Computed values

Compound; Case; Functional; Remark; Activation barrier from the separately adsorbed reactants [eV]
elementary step CH3CCHCCH* + O* → CH2CCHCCH* + OH* on Mo(321); -; optB88-vdW//rev-vdW-DF2; the same calculation in rev-vdW-DF2 missed its lab check; 1.69
reaction dmbd* + O* → CH3C(CH)C(CH2)CH3* + OH* on Ru(10-15); dmbd: 2,3-dimethylbutadiene; rev-vdW-DF2; this method missed its lab check; 1.76